{"formula": "clean Si(001)-2×1 with rebonded SB steps", "case": "reaction GeH4(g) → GeH3* + H* (dissociative adsorption) at two neighbouring rebonded atoms at a step's foot (bare Si and bare Si), 4.73 nm² cell", "xc": "transition-state theory on rev-vdW-DF2//r2SCAN+rVV10", "remark": "r2SCAN+rVV10 missed its lab check on barriers; the steps were kept buckled, though a level form with spins is lower in some methods", "base-10 logarithm of the per-site rate (s⁻¹, per free site) of barrier crossing from the gas at 1 Torr and 400 °C": 4.4, "base-10 logarithm of the per-site rate (s⁻¹, per free site) of barrier crossing from the gas at 1 Torr and 600 °C": 4.0, "base-10 logarithm of the per-site rate (s⁻¹, per free site) of barrier crossing from the gas at 1 Torr and 800 °C": 3.8, "base-10 logarithm of the per-site rate (s⁻¹, per free site) of barrier crossing from the gas at 1 Torr and 1000 °C": 3.8}